Computed values

When the dissociation of Zn(C₂H₅)₂* into Zn(C₂H₅)* and C₂H₅* on the Rh(111) surface precovered with C₂H₅ at 5.0 nm⁻² (slab area 1.01 × 10⁻¹⁴ cm² per cell) is calculated with rev-vdW-DF2 (remark: the saddle has no imaginary mode on a rigid slab; getting through the layer probably has a higher barrier; the saddle is mainly another motion than the bond's breaking), the Zn-C distance in the transition state (breaking bond) is 2.11 Å, the net Bader charge on the adsorbate in the transition state is 0.07 e and the zero-point correction to the forward barrier is -0.03 eV.